DFT results

Compound; Space group; Case; Theory; Remark; Result
monoclinic Pt3Fe8Mn; #10; substitutional Au impurity at the Pt site (next to 11 Fe and 1 Mn), 1 in every 6 substituted; HSE; not the ground state; "density of states within about 0.4 eV of the Fermi level 0.323 states/eV per atom; spin polarisation near the Fermi level -49.19 %; net spin moment of the cell 58.89 μB; largest spin moment on one atom 3.990 μB"
monoclinic CrTa2S5Se; #8; -; r²SCAN; -; "density of states within about 0.4 eV of the Fermi level 0.294 states/eV per atom; spin polarisation near the Fermi level -96.52 %; largest spin moment on one atom 2.260 μB"